First-principles data

We ran HSE06-D3(BJ)//r²SCAN+rVV10 on the reaction O-H* + HfCl4 → O-HfCl3* + HCl at a full inhibitor layer of CF3COOH (bound by CF3COOH + OH* → C2O2F3* + H2O; 3.4 per nm²), less one molecule per cell, on a-SiO₂ slab with 4.1 surface OH per nm² (cell footprint 1.45 nm²) (remark: not checked against measurements; one patch of a glass that a learned potential made; the slab has a lower form) and found that its apparent activation energy relative to the separated reactants is -0.33 eV, its activation barrier from the adsorbed state is 0.58 eV, its ΔETS, inhibited minus uninhibited surface, each at its best site is 0.40 eV, its reaction energy from the separated reactants to the adsorbed products is -0.45 eV and its overall energy change of reaction from isolated reactants to isolated products is -0.46 eV.

We ran r²SCAN+rVV10 on the reaction Ru(tmm)(CO)3 → Ru(tmm)(CO)2* + CO (Ru(tmm)(CO)3 = tricarbonyl(trimethylenemethane)ruthenium) at a full inhibitor layer of trimethoxy(propyl)silane (bound by Si(nPr)(OMe)3 + H* → SiC5H13O2* + CH4O; 2.0 per nm²), less one molecule per cell, on a-TiO₂ slab with 4.1 surface OH per nm² (cell footprint 1.46 nm²) (remark: not checked against measurements; an unconfirmed saddle; one patch of a glass that a learned potential made) and found that its apparent activation energy relative to the separated reactants is 1.25 eV, its activation barrier from the adsorbed state is 2.06 eV and its ΔETS, inhibited minus uninhibited surface, each at its best site is 0.27 eV.

When the reaction [C4H10O3Si]H* + Ru(EtCp)2 → [C4H10O3Si]Ru(EtCp)* + EtCpH (Ru(EtCp)2 = bis(ethylcyclopentadienyl)ruthenium) at a full inhibitor layer of butyltrihydroxysilane (bound by Si(nBu)(OH)3 + NH2* → SiC4H11O3* + NH3; 3.4 per nm²) on amorphous Si₃N₄ surface with 4.3 NH₂ nm⁻² and 4.3 NH nm⁻² (cell footprint 1.16 nm²) is calculated with HSE06-D3(BJ)//r²SCAN+rVV10 (remark: not checked against measurements; its edge-sharing tetrahedra may be unusually reactive; one patch of a glass that a learned potential made; the slab has a lower form), the apparent activation energy relative to the separated reactants is 2.52 eV, the activation barrier from the adsorbed state is 3.44 eV, the reaction energy from the separated reactants to the adsorbed products is 1.88 eV and the overall energy change of reaction from isolated reactants to isolated products is 2.39 eV.

When the reaction [C5H6O2]H* + Ti(NMe2)4 → [C5H6O2]Ti(NMe2)3* + HNMe2 (Ti(NMe2)4 = tetrakis(dimethylamido)titanium) at a full inhibitor layer of acetylacetone (enol) (bound by Hacac → C5H7O2* + ½ H2; 2.5 per nm²) on clean Ru(0001) (cell footprint 1.57 nm²) is calculated with r²SCAN+rVV10 (remark: not checked against measurements), the apparent activation energy relative to the separated reactants is -0.34 eV, the activation barrier from the adsorbed state is 0.58 eV, the reaction energy from the separated reactants to the adsorbed products is -0.83 eV and the overall energy change of reaction from isolated reactants to isolated products is -0.48 eV.

When the reaction MoCl5 → MoCl4* + Cl* at a full inhibitor layer of acetic acid (bound by AcOH + OH* → C2H3O2* + H2O; 6.7 per nm²) on amorphous HfO2 with 6.7 OH per nm² (1.19 nm² cell) is calculated with HSE06-D3(BJ)//r²SCAN+rVV10 (remark: not checked against measurements; from a constrained structure, not a true saddle; one patch of a glass that a learned potential made), the apparent activation energy relative to the separated reactants is 3.90 eV, the activation barrier from the adsorbed state is 5.31 eV and the ΔETS, inhibited minus uninhibited surface, each at its best site is 6.80 eV.

We ran optB88-vdW//r²SCAN+rVV10 on the reaction [C6H13S]* + MoCl5 → Cl* + [C6H13S]MoCl4 at a full inhibitor layer of hexanethiol (bound by HexSH + OH* → C6H13S* + H2O; 4.5 per nm²), less one molecule per cell, on a-Al₂O₃ slab with 7.2 surface OH per nm² (cell footprint 1.11 nm²) (remark: not checked against measurements; a higher saddle may lie on the way; from a constrained structure, not a true saddle; one patch of a glass that a learned potential made; the products lie above the transition state; the slab has a lower form; the top may be a constrained point on the way into the layer) and found that its apparent activation energy relative to the separated reactants is -0.90 eV.

When the reaction [C4H9S]* + Hf(OtBu)4 → OtBu* + [C4H9S]Hf(OtBu)3* (Hf(OtBu)4 = tetrakis(tert-butoxo)hafnium) at a full inhibitor layer of butanethiol (bound by BuSH → C4H9S* + ½ H2; 6.1 per nm²), less one molecule per cell, on clean Cu(111) (cell footprint 1.48 nm²) is calculated with optB88-vdW//r²SCAN+rVV10 (remark: not checked against measurements; a higher saddle may lie on the way; a surface atom is drawn up, over an unknown barrier; an inhibitor lifts off the surface, over an unknown barrier; an unconfirmed saddle), the apparent activation energy relative to the separated reactants is 1.19 eV and the activation barrier from the adsorbed state is 2.42 eV.

We ran r²SCAN+rVV10 on the reaction Ru(EtCp)2 → C14H17Ru* + H* (by C-H scission; Ru(EtCp)2 = bis(ethylcyclopentadienyl)ruthenium) at a full inhibitor layer of 3-hexyne (bound by hexyne → C6H9* + ½ H2; 3.4 per nm²), less one molecule per cell, on clean W(110) (cell footprint 1.48 nm²) (remark: not checked against measurements) and found that its apparent activation energy relative to the separated reactants is 0.20 eV, its activation barrier from the adsorbed state is 1.09 eV, its ΔETS, inhibited minus uninhibited surface, each at its best site is 4.22 eV and its reaction energy from the separated reactants to the adsorbed products is -1.38 eV.

When the reaction RuO4 → RuO3* + O* at a full inhibitor layer of N,N-dimethylaniline (bound by PhNMe2 → C8H10N* + ½ H2; 2.2 per nm²), less one molecule per cell, on TiN (100), bare (cell footprint 1.78 nm²) is calculated with rev-vdW-DF2//r²SCAN+rVV10 (remark: not checked against measurements; from a constrained structure, not a true saddle; its electronic state is in doubt), the apparent activation energy relative to the separated reactants is -7.18 eV and the ΔETS, inhibited minus uninhibited surface, each at its best site is -1.56 eV.

We ran r²SCAN+rVV10 on the reaction Al-O + H2O → Al-OH + H-O of one molecule with one Al-O bond in amorphous Al3O3N (at one 1.79 Å bond picked as typical, with the attacked Al bonded to 2 O and 2 N, and the leaving O to 3 Al at angles of 89° and 131° to the bond) (remark: barely checked against measurements; a learned potential made the glass; probably about 0.2 eV too low, to judge by coupled cluster on molecules; the search is unsure in glasses with a metal; the attacked bond doesn't fully break) and found that its transition-state energy relative to the gas-phase molecule and pristine glass is 1.72 eV.

When the reaction Si-F + HBr → Si-Br + HF of one molecule with one Si-F bond in FSG dielectric (SiOF) with [F] = 7 at.% (Si₃₆F₈O₆₈) (attack at Si bearing 1 F and 3 O, leaving F attached to 1 Si, one 1.57 Å bond chosen as representative) is calculated with rev-vdW-DF2 on r²SCAN+rVV10 geometries (remark: barely checked against measurements; the glass is a bond-switching model; probably about 0.2 eV too low, to judge by coupled cluster on molecules), the transition-state energy relative to the gas-phase molecule and pristine glass is 1.60 eV and the energy barrier relative to the most stable pre-reaction complex at the bond is 1.96 eV.

We ran optB88-vdW//r²SCAN+rVV10 on the reaction Ru(EtCp)2 → C14H17Ru* + H* (by C-H scission; Ru(EtCp)2 = bis(ethylcyclopentadienyl)ruthenium) at a full inhibitor layer of acetic acid (bound by AcOH → C2H3O2* + ½ H2; 6.8 per nm²), less one molecule per cell, on clean Co(0001) (cell footprint 1.47 nm²) (remark: not checked against measurements) and found that its apparent activation energy relative to the separated reactants is 0.46 eV, its activation barrier from the adsorbed state is 1.56 eV, its ΔETS, inhibited minus uninhibited surface, each at its best site is 0.91 eV and its reaction energy from the separated reactants to the adsorbed products is 0.31 eV.

When the reaction [C2H5O]* + Ru(tmm)(CO)3 → [C2H5O]Ru(tmm)(CO)2* + CO (Ru(tmm)(CO)3 = tricarbonyl(trimethylenemethane)ruthenium) at a full inhibitor layer of ethanol (bound by EtOH + OH* → C2H5O* + H2O; 4.7 per nm²) on a-Ta₂O₅ slab with 4.7 surface OH per nm² (cell footprint 1.27 nm²) is calculated with ωB97M-V//r²SCAN+rVV10 (remark: not checked against measurements; from a constrained structure, not a true saddle; one patch of a glass that a learned potential made; the slab has a lower form; the true top may be higher), the apparent activation energy relative to the separated reactants is 1.51 eV and the activation barrier from the adsorbed state is 2.09 eV.

When the reaction GeCl4 → GeCl3* + Cl* on bare (100)-oriented Si surface reconstructed into a p(2×2) pattern of tilted dimers (cell footprint 1.18 nm²) is calculated with r²SCAN+rVV10 (remark: this method missed its lab check on barriers; a lower path may exist), the apparent activation energy relative to the separated reactants is -0.36 eV.

When the reaction Si-H + HF → Si-F + H2 of one molecule with one Si-H bond in amorphous hydrogenated silicon with 10 at.% hydrogen content (simulated as H₁₂Si₁₀₈) (at one 1.49 Å bond picked for a low transition state, with the attacked Si bonded to H at 1.49, H at 1.49, Si at 2.30 and Si at 2.30 Å, and the leaving H to Si at 1.49 Å, the 2nd of 2 such) is calculated with rev-vdW-DF2 on r²SCAN+rVV10 geometries (remark: barely checked against measurements; a learned potential made the glass; other bonds change too; some cells of the glass have a lower form; probably about 0.2 eV too low, to judge by coupled cluster on molecules; the highest of 2 saddles), the transition-state energy relative to the gas-phase molecule and pristine glass is 1.01 eV.

When the reaction [C6H5O]* + MoO2Cl2 → Cl* + [C6H5O]MoO2Cl* at a full inhibitor layer of phenol (bound by phenol → C6H5O* + ½ H2; 2.6 per nm²) on clean Mo(110) (cell footprint 1.54 nm²) is calculated with rev-vdW-DF2//r²SCAN+rVV10 (remark: not checked against measurements; the top may be a constrained point on the way into the layer), the apparent activation energy relative to the separated reactants is 0.41 eV.

When the reaction S-S + HF → S-F + H-S of one molecule with one S-S bond in amorphous-phase GeS₂ (at one 2.06 Å bond picked for a low transition state, with the attacked S bonded to 2 S, and the leaving S to 1 S and 1 Ge at an angle of 96° to the bond) is calculated with r²SCAN+rVV10 (remark: barely checked against measurements; a learned potential made the glass; other bonds change too; probably about 0.2 eV too low, to judge by coupled cluster on molecules), the transition-state energy relative to the gas-phase molecule and pristine glass is 1.80 eV and the energy barrier relative to the most stable pre-reaction complex at the bond is 2.17 eV.